Simulation summary

We ran HSE06 on C at the O position adjacent to C at the O position (C_O–C_O) in ordered Hf0.5Zr0.5O2 (Pc) (an ordered alloy, in its lowest form at each charge) (remark: not checked against measurements) and found that its relaxation volume for q = +2, E_F at the VBM is 7.6 Å³, its V_rel (q = +2, E_F = CBM) is 11.1 Å³, its strain derivative of the defect formation energy, dE_f/dε, for biaxial tension in the (001) plane, q = +2, E_F at the VBM is -98 meV/% and its ∂E_form/∂ε for [100] uniaxial loading with free lateral relaxation, tensile strain positive, charge +2, Fermi energy at the VBM is -3 meV/%.
When the gas-phase ligand exchange RuCl4 + Si2H6 → RuHCl3 + SiH3SiH2Cl is calculated with ωB97X-D3(BJ), the length of the newly formed Si–Cl bond in the second product is 2.06 Å, the Mayer's bond order for the new silicon-chlorine bond in the second-listed product is 1.11 and the Hirshfeld atomic charge of silicon at the reaction centre in the second product is 0.25 e.
We ran r²SCAN+rVV10 on an N atom (bonded to O of the surface) of reacted NF3 (split into NO (with O from the slab, with no bond to the surface) and 3 × F (on Ti)) on bare TiO2 anatase (101) surface (coverage 0.86 per nm²) (remark: other products may be lower) and found that its r(N_ads–O_surf) is 1.08 Å and its z − z(top heavy atom of the adsorbate-free surface) is 2.0 Å.
When diffusion of the pair of substitutional Zn and a vacancy on Si sites along the (211) twin boundary in C11b MoSi2 is calculated with RPBE (remark: not checked against measurements; may be too low, as the bulk's cell is small), the energy change on moving the defect from bulk MoSi2 to the boundary (negative if energetically favourable) is -2.10 eV.
We ran HSE06 on La at the Hf position (La_Hf) in HfO2 (Pca2_1) (charge +1, spin 1, about C1 symmetry, nucleus: La with 8 O at 2.28 to 3.03 Å, part of the defect, 4.7 Å from the atom with the most spin) (remark: a lower, rearranged state exists; the defect's images may have set the spin's place; the electron may be partly the host's own; the isotropic part lacks core polarization) and found that its lanthanum-139 principal hyperfine constant closest to zero is 34.5 MHz, its middle eigenvalue of the ¹³⁹La hyperfine interaction tensor (ordered by absolute value) is 61.5 MHz and its ¹³⁹La A-tensor principal component (largest in magnitude) is 115 MHz.
We ran TASK on an In dangling bond (backed by two As and two O) with Si in place of the In near the interface of Al2O3 on In-terminated InAs(001) (1.0 Å into the InAs from interface 1, the upper cation-terminated (001) face of InAs against Al2O3) (remark: one site in one model; one charge is only metastable; the defect moves or rebonds away from this site; the same calculation in HSE06 missed its lab check) and found that its +2/0 trap level above the InAs valence band edge is 0.87 eV and its +1/0 trap level above the InAs valence band edge is 0.58 eV.
We ran (RPA+rSE)@PBEsol//r²SCAN+rVV10 on the reaction HF(g) → HF(surface, split or whole) on AlN(0001) with F:Al(top) = 3:4 after 6.0 HF per nm² have adsorbed (1.00 nm² cell) (remark: not checked against measurements; a rebuilt layer, which a real surface needn't reach; the polar slab has an unscreened field) and found that its mean reaction energy between zero coverage and this coverage is -2.16 eV.
When adsorbed HCO on chd-precovered (1.9 nm⁻²) Ru(0001) (1.59 nm² cell, chd: 1,3-cyclohexadiene) is calculated with rev-vdW-DF2 (remark: this method missed its lab check on clean surfaces; an adsorbed state may be short-lived; the clean surface's cell may differ in width), the change in adsorption energy relative to the clean surface (positive = weaker binding) is 0.00 eV.
When the reaction Al-O + HCl → Al-Cl + H-O of one molecule with one Al-O bond in glassy Al3O3N (at one 1.83 Å bond picked as typical, with the attacked Al bonded to 4 O and 1 N, and the leaving O to 3 Al at angles of 114° and 129° to the bond) is calculated with r²SCAN+rVV10 (remark: a learned potential made the glass; other bonds change too; the molecule falls apart with no barrier; the attacked bond doesn't fully break), the reaction-energy zero-point correction ΔZPE (free gas and pristine glass as reference) is 0.16 eV.
When Rh at the Zr position (Rh_Zr) in ZrSiO4 (I4_1/amd) (with the pure elements as reservoirs) is calculated with r²SCAN with HSE06 band edges (remark: not checked against measurements), the midgap formation energy is 10.98 eV and the defect charge state q (E_F at midgap) is -1 e.
When SiMe3(NHSiMe3) adsorbed on bare bixbyite In2O3(111) (coverage 0.56 per nm², intact) is calculated with r²SCAN+rVV10 (remark: not checked against measurements; at best metastable, as a reacted form is lower in r2SCAN+rVV10), the adsorption energy E_ads (negative = exothermic) is -1.39 eV.
When vanadium at the Hf position in zircon-type HfSiO4 (net spin 1 μB at charge 0 and 2 μB at charge -1) is calculated with DD-r²SCAN + one-dimensional multiphonon theory with HSE06 coupling (remark: the carrier changes its orbital on the way; from an extrapolated curve; other routes probably dominate; depends on where the coupling is taken; such values missed their lab check badly, and real capture can be far faster), the direct multiphonon-emission cross section for valence-band hole capture at 300 K, q = -1 is 2.4e-23 cm².
We ran r²SCAN+rVV10 on Sr at the Cd position (Sr_Cd) in cadmoselite (CdSe) and found that its Bader charge on Sr for defect charge state q = 0 is 1.51 e.
We ran G0W0@r²SCAN + r²SCAN relaxation energies on Co at the Sn position (Co_Sn) in Zn2SnO4 (P4_122) (remark: less sure for a partly filled d or f shell; the host's gap may be too narrow; not converged with the cell's size; not checked against measurements) and found that its trap level E_t − E_v (0/-) is 2.17 eV.
When one impact of a neutral 25 eV Ar atom on tetragonal α-cristobalite SiO2(101) with 4.9 singly hydroxylated Si per nm² (incident along the normal, aimed at a point 0.1 Å from the highest Si atom, on a line that passes 0.87 Å from O at the top and 1.68 Å from H 0.1 Å above the top, slab at 0 K, depths below the host's highest atom, negative above it) is calculated with r²SCAN molecular dynamics (remark: the total energy wasn't well conserved; one trajectory, not a mean), the E_k(projectile) at t = 1.2 fs is 25.00 eV, the E_k(projectile) at t = 7.1 fs is 24.83 eV, the E_k(projectile) at t = 13 fs is 23.34 eV, the E_k(projectile) at t = 20.4 fs is 15.46 eV, the E_k(projectile) at t = 28.4 fs is 9.96 eV and the E_k(projectile) at t = 39.4 fs is 4.05 eV.
When TiI4 adsorbed on Al-terminated Al3Ti(110) precovered with 3.6 CH3CH(CH2)CH3 per nm² (1.4 nm² cell) is calculated with rev-vdW-DF2 (remark: it may split as it lands), the maximum Ti-I bond length within the adsorbate is 2.61 Å.
We ran r2SCAN on Mn replacing Ni at the coincidence heterointerface of NiAl(110) and the Ta-terminated (0001) face of WC-prototype TaN (one solute atom per 1.51 nm², matched at 13:20 surface cells, rotated by 16.1°, TaN strained by 1.5% and -0.6%) (remark: not checked against measurements; an idealized interface, with no sites tried inside the TaN) and found that its impurity segregation energy at the most favourable site with respect to a substitutional lattice site in bulk NiAl (negative = exothermic) is -0.57 eV.
When anatase-phase TiO2 with 1 Ti replaced by Pb and 2 O replaced by F in a cell of 16 formula units (lowest arrangement found, stress-free, space group P-4m2, the ideal anatase cell's axes a ≤ b) is calculated with PBEsol on r²SCAN+rVV10 geometries (remark: not checked against measurements), the ⟨Z*_aa⟩ of O is -3.12 e, the average Born dynamical charge of O along b is -3.12 e, the average c-axis Born charge of oxygen is -2.89 e, the ⟨Z*_aa⟩ of F is -2.29 e, the average Born dynamical charge of F along b is -2.29 e and the average c-axis Born charge of fluorine is -0.93 e.
We ran LAK on r²SCAN geometries on a Ga atom (bonded to 4 O; 4.00 Å from the defect) at an O vacancy holding one H (charge +1; as H on metal; the missing O was bonded to 2 In and 2 Ga; nearest metals Ga at 1.9 Å, Ga at 2.2 Å, In at 2.4 Å, In at 2.4 Å and Zn at 3.5 Å) in amorphous oxide with a metal composition of In:Ga:Zn = 2:3:1 (remark: such values missed their lab check; a learned potential made the glass) and found that its ⁷¹Ga quadrupolar coupling constant C_Q is 17.0 MHz.
We ran optB88-vdW//rev-vdW-DF2 on the reaction Ti(CH3)2(NH3)Cp2* → Ti(CH3)(NH3)Cp2* + CH3* on N/Ti-terminated TiN(100) (remark: the same calculation in rev-vdW-DF2 missed its lab check) and found that its E_TS − E_IS, with the adsorbed reactant as initial state is 0.58 eV.
We ran r2SCAN on MgZnO2 (Pmc21) with 6.25% of the Mg sites occupied by Al (1.3×10²¹ cm⁻³) (ordered alloy, periodic array of neutral dopants, at the undoped r2SCAN lattice, no spin-orbit coupling) (remark: the same calculation in HSE06 missed its lab check) and found that its computed Δ(E_C − E_V) of the pristine host with the same density n of jellium-compensated electrons is -0.030 eV, its increase in the optical gap ΔE_g,opt (undoped host, equal electron density in jellium) is 1.085 eV, its m*_opt (undoped host + jellium, same electron concentration) is 0.505 m0 and its Drude plasma frequency of the pristine host with the same electron concentration and a uniform compensating background is 1.90 eV.
When a 6-atom In cluster on bare β-Si3N4(0001) (unreacted with the surface) is calculated with r²SCAN+rVV10 (remark: this method missed its lab check; the surface is metastable, as it has a lower form), the relative energy of the upright or heaped isomer with respect to the flat-lying isomer is 1.11 eV.
We ran r²SCAN+rVV10 on the band of the rock of CH3 bonded to N (the lower in wavenumber of 2 such; 3 modes per cell) at the reacting site after the step SiMe3(NMe2) → SiMe3* + NMe2* on bare InAs(110) (1.6 nm² cell) (remark: the product may have lower forms) and found that its ω_harm (lowest mode of the band) is 1072 cm-1 and its ν̃_harm of the band's highest-wavenumber component is 1136 cm-1.
We ran RPBE on rescaled r²SCAN geometries on P bound to the Si vacancy in Mo3Si (Pm-3n) (remark: not checked against measurements) and found that its base-10 logarithm of the number of vacancies per host atom needed to bind half of the phosphorus atoms at 100 °C is -106.6, its base-10 logarithm of the number of vacancies per host atom needed to bind half of the phosphorus atoms at 400 °C is -58.9 and its base-10 logarithm of the number of vacancies per host atom needed to bind half of the phosphorus atoms at 800 °C is -36.9.
We ran HSE06 on a Ge vacancy near the interface of pseudomorphic Si on Si0.75Ge0.25(001) (2.1 Å into the Si0.75Ge0.25 from interface 1, at a site bonded to 4 Si) (remark: one site in one model; a nearby site is lower; a lower state of another sort isn't counted; this method missed its lab check) and found that its position of the vertical 0 → -1 level above the top of the valence band of Si0.75Ge0.25 is 0.66 eV, its E_relax after vertical transition (0 → -1) is 0.19 eV, its position of the vertical -1 → 0 level above the top of the valence band of Si0.75Ge0.25 is 0.36 eV, its E_relax after vertical transition (-1 → 0) is 0.11 eV and its configuration-coordinate difference ΔQ between the 0 and -1 charge states is 3.3 amu^½ Å.
We ran RPBE on r²SCAN geometries on an additional boron atom in the amorphous Pd80Si20 matrix (relaxed from the largest voids, mean over sites) (remark: not checked against measurements; a learned potential made the glass) and found that its E_sol vs. bulk B is -0.22 eV and its E_sol at the saddle point of the easiest hop, referenced to bulk B is 0.30 eV.
We ran r2SCAN on Si diffusion by exchange with a vacancy in VN (P-6m2) (on V's site, paired with a vacancy of V) (remark: a structure wasn't relaxed in its final electronic state) and found that its Bader charge on Si in the most stable configuration is 2.81 e, its μ(Si) in the lowest-energy state is 0.02 Bohr magnetons, its defect relaxation volume in the ground state is 1.4 Å³ and its minimum Si-N distance in the ground state is 1.69 Å.
We ran r²SCAN+rVV10 on rescaled r²SCAN geometries on interstitial F in RuO2 (P42/mnm) (another low site, F next to 2 Ru and 4 O, host O displaced off the lattice sites, 1.19 Å from the nearest ideal O site) (remark: not checked against measurements; run without spin, though r2SCAN would give the crystal moments) and found that its E − E_ref (no ZPE, ref. = most stable site in r2SCAN, with F adjacent to 3 Ru + 4 O and host O moved off-lattice) is 0.07 eV.
We ran harmonic transition-state theory on RPBE//rev-vdW-DF2 on the decomposition of surface-bound CH3OH to surface-bound CH2OH and H on Rh(111) with 11.9 coadsorbed O atoms per nm² (1.01 nm² cell) (remark: the barrier may be too high, as the path starts above the reactants' lowest state; any barrier to entering the layer is left out) and found that its base-10 logarithm of the reaction probability per incident gas molecule at 300 °C, if not blocked by the layer is -12.9.
When a Ga atom (bonded to 4 O; 2.99 Å from the defect) at an O vacancy (charge 0; the missing O was bonded to 3 In; nearest metals In at 1.6 Å, In at 2.2 Å, In at 2.6 Å, In at 2.8 Å and Ga at 3.0 Å) in amorphous In-Ga oxide (In:Ga = 3:1) is calculated with HSE06 on r²SCAN geometries (remark: such values missed their lab check; a learned potential made the glass), the ⁷¹Ga quadrupolar coupling constant C_Q is 8.3 MHz.
When NbAl3 (I4/mmm) (D022 structure, under a constant hydrostatic pressure of 8 GPa, in tension along [001], other stresses relaxed, stress and strain counted from the hydrostatic state) is calculated with r2SCAN (remark: past the first instability in r2SCAN), the true stress in tension at 20% strain is 39.2 GPa, the true stress in tension at 22.5% strain is 40.5 GPa, the true stress in tension at 25% strain is 41.3 GPa, the true stress in tension at 27.5% strain is 41.5 GPa, the true stress in tension at 30% strain is 41.2 GPa and the true stress in tension at 32.5% strain is 40.6 GPa.
When pyridine adsorbed on bare zinc-blende ZnS(110) (coverage 0.82 per nm², intact) is calculated with rev-vdW-DF2//r²SCAN+rVV10 (remark: the same calculation in r2SCAN+rVV10 missed its lab check), the adsorption energy E_ads (negative = exothermic) is -1.17 eV.